rhombohedral LiUO3 (R-3c) by r²SCANh => volume 12.7 A^3/atom
Rb2GeSb2 (Ibam), on the lattice of Rb2SnSb2 by PBEsol => B0 11 GPa